| Compound | Case | Functional | Result |
|---|---|---|---|
| product complex of the gas-phase ligand exchange PtH(CH3)(cod) + AlH3 → PtH2(cod) + AlH2(CH3) | singlet; cod: 1,5-cyclooctadiene | ωB97X-D3(BJ) | d(Pt–C) for the bond broken by the reaction 3.83 Å; Mayer bond order of the Pt–C bond broken in the reaction 0.00; d(Al–H) for the bond broken by the reaction 1.82 Å; Mayer bond order of the Al–H bond broken in the reaction 0.40; distance between the Pt and H atoms that become bonded in the reaction 1.75 Å; Mayer bond order of the Pt–H bond formed in the reaction 0.49 |
| gas-phase ligand-exchange reaction PtCl2(CO)2 + Al(C2H5)3 → Pt(C2H5)Cl(CO)2 + Al(C2H5)2Cl | - | ωB97X-D3(BJ) | distance between the newly bonded Pt and C atoms in the first product 2.08 Å; BO_Mayer(Pt–C) of the new bond in product 1 0.84; net atomic charge of Pt in the first product by Hirshfeld partitioning 0.30 e; distance between the newly bonded Al and Cl atoms in the second product 2.11 Å; MBO of the newly formed Al–Cl bond in product 2 1.14; Hirshfeld (stockholder) charge on the second product's Al atom 0.56 e |